Simulation summary

When rhombohedral BaTiO3 is calculated with derived from r2SCAN and from AFQMC on cohesion (with the RPA's size correction), the E_coh/V (AFQMC) is 0.4884 eV/Å³.
We ran r2SCAN+U on the Ti3GeO8(101) surface (C222) and found that its E_surf is 0.83 J m⁻².